DFT results

Pb2ZrTiO6 (R3m, No. 160), substitutional Rh on the Ti site / DFT-HSE06 / distance from the Rh atom to its nearest neighbour, O (charge -1): 2.02 Å / displacement of the Rh atom from the lattice site (charge -1): 0.16 Å / distance from the Rh atom to its nearest neighbour, O (charge -3): 2.02 Å / displacement of the Rh atom from the lattice site (charge -3): 0.79 Å